Compound & Symmetry & Theory & Interband transition threshold [eV] & Solar absorptance α$_{s}$ (opaque) [%] & Luminous transmittance T$_{lum}$ for a 10 nm thin film [%] & Spectral width of the hyperbolic regime [eV] & avg. Im ε$_{inter}$ for λ from 800 to 2500 nm \\
\hline
monoclinic CoSb2 & P21/c & DFT-r2SCAN & 0.30 & 46 & 13 & 0.00 & 17 \\